{"compound": "cubic Ni7Fe", "space_group": "Fm-3m, No. 225", "system": "on the lattice of FePd7", "method": "r2SCAN", "minimum optical phonon frequency ω_min at the Γ point (imaginary modes negative) [cm^-1]": 83.44}
{"compound": "CaCoSn", "space_group": "P4/nmm", "method": "PBEsol", "minimum optical phonon frequency ω_min at the Γ point (imaginary modes negative) [cm^-1]": 70.78}